Computed values

(0001)-oriented beta-Si3N4 with 6.0 NH2 plus 6.0 NH per nm² of surface, recoil ejection of NH2 from the surface, NH2 recoiling as a unit along the outward normal, bound to the surface by 1 N–Si bond, its N initially 0.86 Å below the uppermost atom, 1.50 nm² supercell at 0 K; r²SCAN; r(N–Si) of the bond to the substrate prior to the kick 1.73 Å; mean N-H bond length within the group (before the kick) 1.01 Å; total Bader charge of the group before recoil -0.77 e; q(N) of the kicked atom (Bader partitioning, before recoil) -1.65 e; mean Bader charge ⟨q_Si⟩ of its bonding partners before the recoil 3.08 e
OH-terminated amorphous TiO2 (4.1 OH nm⁻²), reaction MoCl5 → MoCl4* + Cl* at a full inhibitor layer of butanethiol (bound by BuSH + OH* → C4H9S* + H2O; 2.7 per nm²), less one molecule per cell,, 10 Pa gas pressure, 1.46 nm² cell; transition-state theory on optB88-vdW//r²SCAN+rVV10 (remark: not checked against measurements; from a constrained structure, not a true saddle; one patch of a glass that a learned potential made; the top may be a constrained point on the way into the layer; with estimated vibrations); log k (base 10, k in s⁻¹) for the surface reaction from the adsorbed state at 400 °C 3.4
adlayer of tmeda on Si-terminated NiSi2(111), 1.15 nm² cell, tmeda: tetramethylethylenediamine; rev-vdW-DF2 (remark: not checked against measurements; lies above a mixture of thinner and denser layers in rev-vdW-DF2); coverage-averaged adsorption energy at 1.7/nm², per adsorbate, negative when stable -1.27 eV
orthorhombic ordered Hf0.5Zr0.5O2 (Cmmm), iron-for-hafnium substitution (Fe_Hf); r²SCAN with HSE06 band edges (remark: such peaks were too low in GaN; this method missed its lab check on levels); emission peak energy for radiative hole capture in charge state -2 2.49 eV